First-principles data

Calculations on YTaAl (P4/nmm) with rev-vdW-DF2 yield an electronic DOS in a window of about ±0.4 eV centered on the Fermi energy of 0.915 states/eV per atom.